First-principles data

When NbCu3SeTe3 (space group #160) is calculated with PBEsol, the lowest ω_opt(Γ) (< 0 if imaginary) is 59.13 cm⁻¹, the direction-averaged optical dielectric constant is 9.953 and the polarization-averaged long-wavelength refractive index is 3.155. We ran LDA on Al3ZnCo4 (space group #123) and found that its average DOS within approximately ±0.2 eV of the Fermi level is 0.329 states/eV per atom. When Mg2CdZnS4 (space group Cm) (at 1.5 GPa) is calculated with ωB97X, the calculated VBM–CBM gap is 7.98 eV. When post-perovskite MgGeO3 (space group #63) ((001) biaxial strain, ε = -1%) is calculated with PBEsol, the direction-averaged hole mass m_h (harmonic mean) is 1.721 m_0, the strain energy is 2.698 meV per atom and the ⟨σ_∥⟩ (tension positive) is -4.448 GPa. We ran SG4 on ordered Sc0.25In0.75N (space group #215) and found that its calculated VBM–CBM gap is 1.08 eV. We ran vdW-DF on Pb3Au2 (space group #194) and found that its average DOS within approximately ±0.2 eV of the Fermi level is 0.542 states/eV per atom. We ran LDA on SnY4PTe2 (space group #74) (ordered C2/m structure with 62% unlike-atom pairs) and found that its calculated VBM–CBM gap is 0.00 eV. When BiAg6Au2 (space group #71) (+2.25% [100]/[001] shear strain) is calculated with PBEsol (remark: doubtful), the average DOS within approximately ±0.2 eV of the Fermi level is 0.250 states/eV per atom.